Computed values

Formula & Symmetry & Case & Functional & Result \\
\hline
ZrMg2N2 & P-3m1, trigonal & - & DFT-PBEsol & bulk resistivity at room temperature 18.1 uOhm cm \\
SrMg2N2 & P-3m1 & -1% biaxial strain in the (0001) plane & DFT-PBEsol & energy difference ΔE with respect to the unstrained lattice 2.045 meV atom⁻¹; average in-plane normal stress (+ tensile, − compressive) -2.267 GPa \\